First-principles data

Sr2Ca2Sn3GeN4 (Pm); PBEsol; cell volume per atom 19 Å³ per atom